Relaxed structures from a DFT study of interstitial Na at the Cd core of the Frank partial of interstitial type in CdTe (F-43m)

They can include metastable forms and reference structures, such as a clean host or a free molecule. Learned potentials proposed many of the starting structures, and made any amorphous part.

The defect in the dipole's cell (Cd312NaTe312, charge +1), relaxed in r2SCAN:
625
Lattice="24.1519 -24.6526 0.0031 23.9229 24.6526 -0.1369 0 0 18.5481" pbc="T T T"
Te 33.544 3.325 -0.055
Cd 35.879 5.009 -0.086
Te 19.863 7.14 -0.051
Te 28.038 7.093 -0.077
Cd 22.587 8.012 -0.066
Cd 30.711 8.111 -0.103
Te 22.675 10.864 -0.09
Cd 25.369 11.793 -0.106
Cd 17.417 12.189 -0.068
Cd 30.624 -14.747 -0.028
Te 14.686 -12.539 0.001
Te 30.641 -11.927 -0.027
Cd 33.408 -11.319 -0.025
Cd 25.298 -10.85 -0.036
Te 33.383 -8.454 -0.024
Te 17.357 -8.418 -0.014
Cd 12.052 -8.166 0.014
Te 25.338 -8.009 -0.033
Cd 36.168 -7.977 0.005
Cd 19.93 -7.166 -0.025
Cd 28.037 -7.104 -0.031
Te 12.222 -5.339 0.041
Cd 6.769 -5.109 0
Te 36.083 -5.016 0.049
Te 19.96 -4.305 -0.021
Te 28.098 -4.252 -0.024
Cd 30.824 -3.394 -0.028
Cd 22.631 -3.306 -0.022
Te 30.893 -0.518 0.004
Te 22.613 -0.449 -0.024
Cd 17.051 0.313 -0.027
Cd 33.629 0.388 -0.018
Cd 25.329 0.464 -0.008
Te 17.013 3.329 0.027
Te 25.305 3.316 -0.037
Cd 28.023 4.24 -0.043
Cd 19.74 4.256 -0.024
Te 11.855 8.566 0.027
Cd 14.694 8.779 -0.017
Te 14.636 11.654 -0.027
Cd 11.821 5.806 0.293
Na 36.508 -1.971 0.406
Cd 37.747 1.888 1.335
Cd 40.596 -1.375 2.049
Te 8.086 1.556 1.995
Te 43.192 -2.363 2.115
Cd 13.673 -1.036 2.089
Cd 45.473 2.386 2.092
Cd 39.962 5.737 2.141
Cd 34.572 8.665 2.138
Cd 24.134 23.229 2.126
Te 24.19 -23.255 2.241
Te 40.248 -5.803 2.173
Cd 43.009 -5.167 2.159
Te 16.001 -4.686 2.231
Cd 8.069 -1.243 2.21
Te 40.442 1.406 2.194
Cd 5.387 2.397 2.16
Te 12.859 4.12 2.234
Te 37.384 4.512 2.249
Te 32.103 7.187 2.212
Cd 26.66 8.019 2.241
Te 26.727 10.867 2.213
Te 34.692 11.512 2.171
Cd 21.375 11.864 2.23
Cd 29.392 11.891 2.197
Te 21.413 14.701 2.197
Te 29.457 14.744 2.179
Cd 24.106 15.601 2.185
Cd 16.103 16.029 2.219
Cd 32.042 15.958 2.182
Te 24.106 18.434 2.152
Cd 26.76 19.415 2.161
Te 21.377 -19.451 2.268
Cd 24.004 -18.429 2.269
Te 16.012 -16.095 2.301
Te 31.926 -15.74 2.28
Te 23.954 -15.604 2.279
Cd 18.604 -14.911 2.288
Cd 26.611 -14.643 2.277
Te 34.688 -12.335 2.318
Te 18.654 -12.078 2.295
Cd 13.286 -11.758 2.319
Te 26.62 -11.813 2.286
Cd 29.319 -10.953 2.291
Cd 21.264 -10.93 2.285
Te 37.439 -9.032 2.326
Te 13.426 -8.92 2.349
Te 21.31 -8.082 2.288
Te 29.335 -8.116 2.293
Cd 15.941 -7.543 2.271
Cd 32.081 -7.413 2.3
Cd 23.978 -7.081 2.289
Te 8.226 -5.866 2.295
Te 32.032 -4.537 2.316
Te 24.026 -4.231 2.289
Cd 18.553 -3.398 2.297
Cd 26.727 -3.309 2.297
Te 2.846 -2.402 2.296
Te 18.499 -0.511 2.299
Te 26.76 -0.456 2.299
Cd 29.486 0.446 2.322
Cd 21.198 0.473 2.288
Te 21.16 3.335 2.293
Te 29.433 3.306 2.278
Cd 23.896 4.228 2.283
Cd 32.121 4.294 2.253
Cd 15.646 4.593 2.269
Te 5.056 5.21 2.255
Cd 7.7 6.103 2.266
Te 23.957 7.079 2.254
Te 15.838 7.515 2.287
Cd 18.591 8.221 2.268
Te 18.644 11.081 2.252
Cd 13.342 12.744 2.292
Cd 10.801 -4.605 2.357
Cd 10.538 9.489 2.376
Cd 34.776 -3.979 2.489
Te 10.879 -1.767 2.451
Te 34.643 -0.93 2.485
Cd 36.939 0.001 3.957
Te 38.985 -2.043 4.26
Cd 11.779 5.481 4.442
Cd 25.512 -22.241 4.507
Cd 38.924 -4.833 4.488
Cd 44.433 -1.417 4.452
Te 4.01 1.442 4.455
Te 44.321 1.389 4.452
Cd 8.976 2.364 4.526
Te 41.393 5.078 4.474
Te 35.957 7.934 4.481
Cd 30.718 8.114 4.532
Cd 38.497 9.276 4.477
Te 22.681 10.863 4.546
Te 30.764 10.982 4.515
Cd 25.374 11.798 4.531
Cd 33.303 12.312 4.494
Te 25.43 14.641 4.502
Te 17.376 15 4.541
Cd 28.093 15.639 4.496
Cd 20.126 15.694 4.518
Te 20.137 18.514 4.481
Te 28.111 18.479 4.467
Cd 22.822 19.407 4.478
Te 22.896 22.236 4.454
Te 25.3 -19.416 4.576
Cd 20.085 -18.52 4.6
Cd 27.937 -18.443 4.576
Te 20.006 -15.712 4.608
Te 27.921 -15.622 4.589
Cd 30.605 -14.766 4.581
Cd 22.636 -14.654 4.601
Te 14.696 -12.54 4.624
Te 30.624 -11.945 4.607
Te 22.63 -11.823 4.608
Cd 33.384 -11.317 4.639
Cd 17.248 -11.237 4.601
Cd 25.298 -10.851 4.608
Te 9.508 -9.498 4.636
Te 33.349 -8.469 4.627
Te 17.338 -8.391 4.589
Te 25.334 -8.01 4.612
Cd 19.927 -7.179 4.605
Cd 28.034 -7.109 4.62
Cd 6.799 -5.074 4.589
Te 19.968 -4.318 4.596
Te 28.079 -4.257 4.628
Cd 14.688 -3.941 4.624
Cd 22.636 -3.307 4.602
Te 6.843 -2.244 4.553
Cd 4.16 -1.377 4.582
Te 22.623 -0.451 4.596
Cd 17.1 0.411 4.625
Cd 25.339 0.463 4.609
Cd 41.682 2.289 4.568
Te 25.31 3.314 4.601
Te 16.966 3.368 4.589
Te 33.531 3.367 4.597
Cd 28.028 4.238 4.599
Cd 19.721 4.255 4.602
Cd 35.863 5.097 4.594
Te 8.973 5.17 4.59
Te 19.861 7.138 4.588
Te 28.045 7.091 4.557
Cd 22.587 8.01 4.574
Te 11.838 8.327 4.628
Cd 14.646 8.743 4.59
Te 14.599 11.612 4.608
Cd 17.38 12.163 4.566
Cd 12.029 -8.124 4.668
Cd 36.13 -7.962 4.657
Te 12.137 -5.29 4.743
Te 36.092 -5.077 4.733
Cd 30.808 -3.419 4.661
Te 14.587 -1.081 4.678
Te 30.815 -0.532 4.687
Cd 33.486 0.462 4.82
Te 11.718 1.765 4.93
Cd 11.558 -1.096 5.075
Cd 37.732 1.997 5.547
Cd 40.45 -1.386 6.581
Te 43.075 -2.344 6.724
Cd 45.615 2.393 6.736
Cd 24.184 23.24 6.749
Te 40.226 -5.8 6.814
Cd 42.985 -5.154 6.791
Te 7.674 1.398 6.787
Te 40.272 1.392 6.803
Cd 39.931 5.776 6.771
Cd 34.558 8.683 6.814
Te 26.728 10.866 6.849
Te 34.688 11.523 6.82
Cd 29.393 11.89 6.833
Te 21.419 14.692 6.832
Te 29.451 14.742 6.816
Cd 24.111 15.597 6.82
Cd 32.03 15.966 6.808
Te 24.133 18.43 6.788
Cd 26.79 19.414 6.786
Te 24.323 -23.241 6.868
Te 21.408 -19.451 6.909
Te 29.202 -19.402 6.908
Cd 24.027 -18.422 6.897
Te 15.997 -16.065 6.941
Te 31.904 -15.71 6.912
Te 23.973 -15.598 6.914
Cd 18.596 -14.896 6.92
Cd 26.634 -14.639 6.914
Te 34.689 -12.395 6.932
Te 18.638 -12.062 6.925
Cd 13.295 -11.779 6.944
Te 26.636 -11.807 6.923
Cd 21.253 -10.929 6.927
Cd 29.334 -10.935 6.927
Te 21.296 -8.081 6.928
Te 29.368 -8.093 6.934
Cd 15.971 -7.607 6.938
Cd 32.113 -7.342 6.948
Cd 23.964 -7.082 6.927
Te 8.167 -5.857 6.936
Te 16.089 -4.756 6.926
Te 24 -4.232 6.931
Cd 18.601 -3.383 6.915
Cd 26.701 -3.316 6.944
Te 2.895 -2.399 6.89
Cd 8.088 -1.413 6.938
Te 18.545 -0.504 6.919
Te 26.708 -0.462 6.95
Cd 21.232 0.478 6.916
Cd 5.065 2.441 6.86
Te 21.153 3.34 6.92
Te 29.426 3.307 6.925
Cd 23.89 4.228 6.915
Cd 32.115 4.306 6.919
Te 37.398 4.461 6.866
Cd 7.71 6.15 6.897
Te 23.963 7.078 6.891
Te 32.095 7.196 6.859
Te 15.811 7.5 6.923
Cd 26.666 8.018 6.875
Cd 18.584 8.215 6.905
Cd 10.536 9.412 6.92
Te 18.635 11.072 6.884
Cd 21.371 11.854 6.863
Cd 13.336 12.727 6.935
Cd 16.083 16.032 6.853
Te 37.427 -9.06 6.954
Te 13.44 -8.944 6.963
Te 32.151 -4.467 6.957
Cd 34.918 -3.756 7.04
Te 34.976 -0.803 7.024
Cd 29.416 0.445 6.992
Cd 15.905 4.545 6.979
Cd 10.693 -4.525 7.074
Te 12.977 4.728 7.097
Te 10.759 -1.755 7.591
Te 12.015 2.143 7.638
Te 14.538 -0.911 8.816
Cd 9.215 2.523 8.793
Te 39.023 -2.04 8.929
Cd 37.048 0.074 8.894
Cd 44.411 -1.421 9.021
Te 44.326 1.39 9.03
Cd 38.908 -4.829 9.142
Cd 41.689 2.31 9.058
Te 41.396 5.093 9.081
Te 35.973 7.879 9.113
Cd 38.485 9.278 9.128
Cd 33.29 12.334 9.133
Te 25.423 14.632 9.141
Cd 28.085 15.626 9.136
Cd 20.139 15.709 9.147
Te 20.149 18.528 9.097
Te 28.084 18.463 9.119
Cd 22.835 19.42 9.097
Te 22.891 22.249 9.051
Cd 25.462 -22.225 9.241
Te 25.291 -19.403 9.227
Cd 20.092 -18.512 9.224
Cd 27.929 -18.433 9.23
Te 20.007 -15.704 9.235
Te 27.926 -15.615 9.239
Cd 30.615 -14.763 9.247
Cd 22.64 -14.657 9.231
Te 30.627 -11.945 9.247
Te 22.632 -11.826 9.24
Cd 33.395 -11.349 9.25
Cd 25.3 -10.851 9.239
Te 25.332 -8.011 9.243
Cd 19.929 -7.166 9.25
Cd 28.031 -7.11 9.247
Cd 14.662 -3.756 9.151
Cd 4.079 -1.39 9.239
Cd 17.052 0.312 9.246
Te 3.941 1.428 9.22
Te 25.3 3.315 9.24
Te 33.537 3.314 9.227
Cd 28.018 4.24 9.239
Cd 19.74 4.254 9.25
Cd 35.862 5.014 9.207
Te 9.053 5.264 9.207
Te 19.862 7.138 9.222
Te 28.037 7.094 9.199
Cd 22.587 8.009 9.207
Cd 30.708 8.116 9.177
Te 22.677 10.861 9.183
Te 30.76 10.986 9.154
Te 14.634 11.647 9.248
Cd 25.37 11.79 9.167
Cd 17.414 12.187 9.204
Te 17.39 15.019 9.168
Te 14.683 -12.535 9.274
Cd 17.248 -11.262 9.255
Te 9.505 -9.483 9.263
Te 33.354 -8.493 9.252
Te 17.355 -8.416 9.26
Cd 12.053 -8.166 9.285
Cd 36.13 -7.954 9.269
Te 12.222 -5.339 9.314
Cd 6.773 -5.111 9.273
Te 36.081 -5.071 9.305
Te 19.956 -4.305 9.254
Te 28.087 -4.26 9.254
Cd 30.819 -3.425 9.267
Cd 22.627 -3.308 9.255
Te 6.733 -2.291 9.258
Te 22.606 -0.45 9.252
Te 30.838 -0.54 9.293
Cd 33.556 0.357 9.283
Cd 25.32 0.464 9.273
Te 17.013 3.328 9.301
Te 11.853 8.562 9.301
Cd 14.692 8.774 9.258
Cd 11.819 5.802 9.566
Cd 37.735 1.974 10.65
Cd 40.535 -1.384 11.197
Te 43.144 -2.353 11.349
Te 8.086 1.555 11.272
Te 40.256 -5.81 11.435
Cd 43.015 -5.161 11.422
Cd 13.675 -1.035 11.364
Te 40.457 1.408 11.399
Cd 5.386 2.396 11.438
Cd 45.477 2.385 11.394
Cd 40.007 5.788 11.417
Cd 34.553 8.685 11.411
Te 34.686 11.528 11.447
Te 24.111 18.432 11.425
Cd 26.764 19.413 11.434
Cd 24.15 23.23 11.376
Te 24.195 -23.255 11.529
Te 21.385 -19.452 11.549
Cd 24.012 -18.428 11.548
Cd 15.94 -7.542 11.546
Te 16 -4.684 11.506
Cd 8.071 -1.243 11.488
Te 12.858 4.119 11.509
Cd 32.125 4.287 11.537
Cd 15.646 4.593 11.544
Te 37.413 4.6 11.54
Te 5.053 5.208 11.531
Cd 7.698 6.1 11.541
Te 23.956 7.08 11.53
Te 32.1 7.184 11.49
Cd 26.659 8.02 11.517
Cd 18.591 8.219 11.541
Te 26.727 10.868 11.488
Te 18.643 11.079 11.524
Cd 21.375 11.861 11.502
Cd 29.393 11.894 11.473
Te 21.416 14.698 11.467
Te 29.458 14.746 11.455
Cd 24.109 15.599 11.458
Cd 16.09 16.022 11.487
Cd 32.045 15.957 11.454
Te 16.02 -16.056 11.577
Te 31.924 -15.744 11.555
Te 23.956 -15.603 11.555
Cd 18.619 -14.893 11.562
Cd 26.614 -14.641 11.553
Te 34.685 -12.343 11.595
Te 18.657 -12.064 11.57
Cd 13.286 -11.753 11.592
Te 26.622 -11.812 11.561
Cd 21.269 -10.924 11.561
Cd 29.321 -10.948 11.564
Te 37.429 -9.04 11.583
Te 13.424 -8.916 11.624
Te 21.31 -8.078 11.564
Te 29.34 -8.113 11.568
Cd 32.086 -7.396 11.565
Cd 23.979 -7.08 11.567
Te 8.227 -5.866 11.57
Cd 10.803 -4.605 11.631
Te 32.093 -4.529 11.583
Te 24.023 -4.23 11.566
Cd 34.871 -3.913 11.64
Cd 18.552 -3.398 11.573
Cd 26.725 -3.312 11.577
Te 2.858 -2.403 11.563
Te 18.497 -0.511 11.575
Te 26.748 -0.458 11.581
Cd 29.47 0.446 11.616
Cd 21.196 0.474 11.566
Te 21.158 3.335 11.568
Te 29.432 3.307 11.557
Cd 23.894 4.229 11.56
Te 15.837 7.513 11.563
Cd 13.34 12.742 11.565
Te 10.881 -1.766 11.727
Te 34.734 -0.982 11.656
Cd 10.536 9.483 11.651
Cd 37.07 -0.077 12.986
Te 39.055 -2.055 13.518
Cd 38.921 -4.851 13.74
Cd 44.455 -1.418 13.65
Te 4.011 1.442 13.735
Te 44.281 1.387 13.741
Cd 11.78 5.482 13.717
Te 20.138 18.515 13.744
Te 28.111 18.481 13.744
Cd 22.822 19.407 13.746
Te 22.913 22.237 13.702
Cd 25.515 -22.24 13.794
Te 6.841 -2.244 13.829
Cd 41.645 2.308 13.761
Cd 8.979 2.364 13.801
Te 41.396 5.089 13.764
Te 28.043 7.093 13.833
Cd 22.587 8.012 13.849
Te 35.943 7.969 13.759
Cd 30.717 8.113 13.808
Cd 38.498 9.287 13.756
Te 22.681 10.864 13.821
Te 30.763 10.982 13.791
Cd 25.373 11.8 13.806
Cd 17.381 12.16 13.838
Cd 33.298 12.318 13.773
Te 25.43 14.643 13.777
Te 17.377 14.996 13.806
Cd 28.093 15.641 13.771
Cd 20.127 15.694 13.784
Te 25.303 -19.415 13.858
Cd 20.1 -18.52 13.88
Cd 27.94 -18.44 13.853
Te 20.009 -15.712 13.883
Te 27.922 -15.619 13.866
Cd 30.607 -14.76 13.855
Cd 22.639 -14.653 13.877
Te 14.694 -12.531 13.902
Te 30.628 -11.939 13.882
Te 22.633 -11.822 13.884
Cd 33.387 -11.309 13.912
Cd 17.248 -11.233 13.878
Cd 25.302 -10.848 13.884
Te 9.506 -9.493 13.913
Te 33.355 -8.461 13.896
Te 17.338 -8.387 13.865
Cd 12.028 -8.123 13.945
Te 25.34 -8.007 13.888
Cd 36.136 -7.954 13.907
Cd 19.927 -7.178 13.882
Cd 28.041 -7.105 13.893
Cd 6.8 -5.075 13.864
Te 36.097 -5.064 13.949
Te 19.967 -4.316 13.872
Te 28.096 -4.254 13.899
Cd 14.688 -3.94 13.9
Cd 30.829 -3.417 13.896
Cd 22.636 -3.306 13.879
Cd 4.158 -1.377 13.858
Te 22.622 -0.45 13.874
Cd 17.099 0.412 13.901
Cd 25.337 0.464 13.892
Te 25.309 3.316 13.877
Te 33.557 3.325 13.852
Te 16.965 3.369 13.864
Cd 28.026 4.24 13.873
Cd 19.72 4.256 13.877
Te 8.973 5.171 13.865
Cd 35.816 5.15 13.867
Te 19.861 7.139 13.863
Te 11.839 8.328 13.905
Cd 14.646 8.745 13.866
Te 14.598 11.615 13.884
Te 12.137 -5.288 14.019
Te 14.586 -1.081 13.954
Te 30.846 -0.532 13.953
Cd 33.564 0.356 13.956
Te 11.721 1.765 14.207
Cd 11.557 -1.095 14.352
Cd 37.664 2.152 14.357
Cd 40.628 -1.349 15.722
Te 43.192 -2.358 15.973
Te 40.157 1.399 16.03
Cd 45.591 2.389 16.023
Cd 24.17 23.241 16.018
Te 24.301 -23.24 16.143
Te 40.228 -5.806 16.07
Cd 42.982 -5.164 16.058
Te 7.678 1.399 16.062
Cd 5.072 2.445 16.135
Te 37.391 4.396 16.091
Cd 39.896 5.764 16.05
Te 32.098 7.182 16.128
Cd 26.664 8.02 16.149
Cd 34.544 8.693 16.1
Te 26.727 10.868 16.124
Te 34.683 11.53 16.1
Cd 21.371 11.858 16.137
Cd 29.392 11.891 16.108
Te 21.416 14.697 16.104
Te 29.45 14.743 16.092
Cd 24.109 15.601 16.094
Cd 16.097 16.025 16.122
Cd 32.029 15.967 16.087
Te 24.126 18.435 16.063
Cd 26.785 19.417 16.061
Te 21.408 -19.454 16.193
Te 29.207 -19.397 16.183
Cd 24.028 -18.42 16.177
Te 15.995 -16.076 16.213
Te 31.908 -15.702 16.186
Te 23.975 -15.596 16.191
Cd 18.594 -14.901 16.194
Cd 26.636 -14.633 16.191
Te 34.693 -12.382 16.207
Te 18.638 -12.067 16.198
Cd 13.293 -11.777 16.224
Te 26.645 -11.8 16.198
Cd 21.253 -10.93 16.201
Cd 29.343 -10.921 16.201
Te 37.434 -9.042 16.217
Te 13.439 -8.942 16.24
Te 21.3 -8.081 16.202
Te 29.388 -8.078 16.208
Cd 15.97 -7.606 16.214
Cd 32.133 -7.316 16.211
Cd 23.967 -7.08 16.201
Te 8.165 -5.856 16.213
Te 16.089 -4.755 16.201
Te 32.175 -4.435 16.219
Te 24.009 -4.229 16.204
Cd 34.942 -3.743 16.226
Cd 18.601 -3.382 16.191
Cd 26.711 -3.311 16.211
Te 2.885 -2.396 16.163
Cd 8.083 -1.414 16.215
Te 18.545 -0.503 16.195
Te 26.73 -0.458 16.221
Cd 21.231 0.48 16.193
Te 21.153 3.341 16.195
Te 29.435 3.307 16.192
Cd 23.889 4.23 16.191
Cd 32.132 4.282 16.161
Cd 7.714 6.157 16.172
Te 23.961 7.081 16.166
Te 15.812 7.502 16.198
Cd 18.585 8.216 16.18
Cd 10.539 9.422 16.195
Te 18.636 11.074 16.158
Cd 13.339 12.737 16.209
Te 35.12 -0.728 16.279
Cd 29.445 0.446 16.258
Cd 15.905 4.547 16.254
Cd 10.692 -4.525 16.35
Te 12.979 4.73 16.372
Te 10.756 -1.755 16.867
Te 12.018 2.145 16.914
Cd 37.61 0.592 17.519
Te 14.537 -0.911 18.09
Cd 9.219 2.526 18.067
Te 39.324 -2.01 18.161
Cd 44.423 -1.411 18.326
Te 44.266 1.392 18.299
Cd 41.599 2.257 18.341
Te 41.366 5.055 18.349
Te 22.9 22.252 18.334
Cd 38.968 -4.783 18.404
Cd 14.661 -3.756 18.426
Te 35.985 7.867 18.375
Cd 38.494 9.276 18.405
Te 30.761 10.982 18.427
Cd 33.288 12.334 18.416
Te 25.42 14.635 18.416
Te 17.392 15.022 18.445
Cd 28.082 15.628 18.411
Cd 20.142 15.712 18.421
Te 20.14 18.532 18.373
Te 28.08 18.465 18.393
Cd 22.827 19.423 18.373
Cd 25.465 -22.225 18.507
Te 25.297 -19.402 18.502
Cd 20.059 -18.531 18.498
Cd 27.933 -18.425 18.504
Te 19.996 -15.719 18.509
Te 27.935 -15.606 18.513
Cd 22.629 -14.665 18.506
Te 22.631 -11.831 18.513
Cd 17.251 -11.264 18.529
Te 9.504 -9.484 18.541
Te 6.723 -2.289 18.533
Cd 4.066 -1.391 18.517
Te 3.942 1.428 18.49
Te 9.055 5.266 18.481
